First-principles data

ErRuGe [Pnma, no. 62]
functional: r2SCAN
resistivity × MFP, worst axis: 28.6 ×10⁻¹⁶ Ω m²

ordered Ba0.5Ca0.5PdZn [P-3m1, no. 164]
functional: r2SCAN
resistivity × MFP, worst axis: 64.6 ×10⁻¹⁶ Ω m²

Bi2NiTeO8 [Cmmm, no. 65]
functional: r2SCAN+U
resistivity × MFP, worst axis: 105 ×10⁻¹⁶ Ω m²

Y3Rh4Ge4 [Immm]
functional: r2SCAN
resistivity × MFP, worst axis: 40.2 ×10⁻¹⁶ Ω m²

MnCoAs [Pnma]
functional: r2SCAN
resistivity × MFP, worst axis: 72.7 ×10⁻¹⁶ Ω m²
spin polarization of the current: 13 %

PtIn4 [P4/mmm, no. 123]
functional: r2SCAN
resistivity × MFP, worst axis: 11.6 ×10⁻¹⁶ Ω m²

LaRhC2 [P4_1, no. 76]
functional: r2SCAN
resistivity × MFP, worst axis: 824 ×10⁻¹⁶ Ω m²

YThPd2 [Amm2, no. 38]
functional: r2SCAN
resistivity × MFP, worst axis: 17.0 ×10⁻¹⁶ Ω m²

Cu5Al2Si [Pbam, no. 55]
functional: r2SCAN
resistivity × MFP, worst axis: 13.8 ×10⁻¹⁶ Ω m²

Rh2ZnSn2 [P4/mbm, no. 127]
functional: r2SCAN
resistivity × MFP, worst axis: 27.2 ×10⁻¹⁶ Ω m²

Ta2NiGe [P-1, no. 2]
functional: r2SCAN
resistivity × MFP, worst axis: 22.2 ×10⁻¹⁶ Ω m²

Ca2Mg2Zn [C2/c, no. 15]
functional: r2SCAN
resistivity × MFP, worst axis: 27.9 ×10⁻¹⁶ Ω m²

ScZr2Co2 [P4/mbm, no. 127]
functional: r2SCAN
resistivity × MFP, worst axis: 26.8 ×10⁻¹⁶ Ω m²

LaCuGa2Al [I-4m2, no. 119]
functional: r2SCAN
resistivity × MFP, worst axis: 24.9 ×10⁻¹⁶ Ω m²

V8C2N [C2/m, no. 12]
functional: r2SCAN
resistivity × MFP, worst axis: 17.5 ×10⁻¹⁶ Ω m²

Y4InTe2Se [P2/m, no. 10]
functional: r2SCAN+rVV10
resistivity × MFP, worst axis: 29.4 ×10⁻¹⁶ Ω m²

Mg2WRh5B2 [P4/mbm, no. 127]
functional: r2SCAN
resistivity × MFP, worst axis: 27.8 ×10⁻¹⁶ Ω m²

MgRuAs [Pnma, no. 62]
functional: r2SCAN
resistivity × MFP, worst axis: 32.0 ×10⁻¹⁶ Ω m²

V12RuGa3 [Pmmm, no. 47]
functional: r2SCAN
resistivity × MFP, worst axis: 15.8 ×10⁻¹⁶ Ω m²

Ca3Ni2Si4 [C2/m, no. 12]
functional: r2SCAN
resistivity × MFP, worst axis: 104 ×10⁻¹⁶ Ω m²

Ti4BiSb [I4mm, no. 107]
functional: r2SCAN
resistivity × MFP, worst axis: 131 ×10⁻¹⁶ Ω m²
spin polarization of the current: 23 %

CaEu2IrO6 [P21/c]
functional: r2SCAN
resistivity × MFP, worst axis: 118 ×10⁻¹⁶ Ω m²
spin polarization of the current: 100 %

BaAg2In2 [C2/c, no. 15]
functional: r2SCAN
resistivity × MFP, worst axis: 22.2 ×10⁻¹⁶ Ω m²

Ta3Nb3B4 [Amm2]
functional: r2SCAN
resistivity × MFP, worst axis: 18.0 ×10⁻¹⁶ Ω m²